hybrid DFT (HSE06) run on monoclinic HfO2 [P21/c], F on O's site next to a vacancy of O, in its lowest form at each charge (remark: the pair may not be bound; not checked against measurements) finished: transition level above valence band (+3/+2) = 3.49 eV, pressure coefficient of the transition level's height above the valence band (+3/+2) = -15 meV/GPa, pressure coefficient of the transition level's depth below the conduction band (+3/+2) = 16 meV/GPa